{"formula": "In6ZnSr", "sg": "P4/mmm, no. 123", "xc": "r²SCAN", "field gradient Vzz (Sr) [×10²¹ V/m²]": 0.62, "field gradient's asymmetry (Sr)": 0.00, "quadrupole coupling size (Sr) [MHz]": 4.59, "highest NQR line (Sr) [MHz]": 0.765, "field gradient Vzz (Zn) [×10²¹ V/m²]": -0.19, "field gradient's asymmetry (Zn)": 0.00}
{"formula": "Pt2ZnIn", "sg": "P4/mmm", "xc": "r²SCAN", "formation energy [eV per atom]": -0.52}